- Ga1 Ni1 Sc1 (Pnma): r²SCAN formation energy -0.68 eV per atom
- Rb2BeAsH (P21/m): r²SCAN+rVV10 formation energy -0.43 eV per atom
- Mg1 O6 Pb2 U1 (P2$_1$/c): r²SCAN formation energy -2.42 eV per atom
- Ir3 Mg2 Zr2 (R$\bar{3}$m): r²SCAN formation energy -0.72 eV per atom
- Ga1 Nb6 W1 (Pm$\bar{3}$): r²SCAN formation energy -0.15 eV per atom
- Br2 I2 K2 Pd1 (Pmm2): r²SCAN+rVV10 formation energy -1.18 eV per atom
- Mn5 V3 Zr4 (Amm2): r²SCAN formation energy -0.14 eV per atom
- Ag3 Mg1 Sb4 Sr2 (P$\bar{4}$m2): r²SCAN+rVV10 formation energy -0.57 eV per atom
- Ti3WCu2 (P4/mmm): r²SCAN formation energy -0.05 eV per atom
- C$_{16}$H$_{16}$S$_2$ (P2$_1$/c): r²SCAN+rVV10 formation energy 0.00 eV per atom
- Al1 Li2 Mg1 Pd4 (R$\bar{3}$m): r²SCAN formation energy -0.71 eV per atom
- Cu2 In1 Sr2 (C2/c): r²SCAN formation energy -0.21 eV per atom
- F12 Fr4 Hg3 Na1 (Im$\bar{3}$m): r²SCAN formation energy -2.26 eV per atom
- Bi2 O7 Ta1 Y1 (Imma): r²SCAN formation energy -2.45 eV per atom
- CaLu2O4 (Fd-3m): r²SCAN formation energy -3.64 eV per atom
- F1 Se2 Sn1 Sr1 (P4/nmm): r²SCAN formation energy -1.93 eV per atom
- La2Ir5P3 (Ibam): r²SCAN formation energy -1.00 eV per atom
- Li2 O1 S2 Si1 (Cmc2$_1$): r²SCAN formation energy -1.73 eV per atom
- N4 Na2 Pa1 Ta1 (P2/m): r²SCAN formation energy -1.22 eV per atom
- La5Bi4Se (Immm): r²SCAN+rVV10 formation energy -1.49 eV per atom
- Ni2 Pr1 Sn2 (I4/mmm): r²SCAN formation energy -0.50 eV per atom
- Ca1 Sn1 Sr1 (P$\bar{6}$2m): r²SCAN formation energy -0.78 eV per atom
- Al1 F6 Na1 Pd1 (P$\bar{3}$1c): r²SCAN formation energy -2.85 eV per atom
- Y4FeAg (C2/c): r²SCAN formation energy -0.02 eV per atom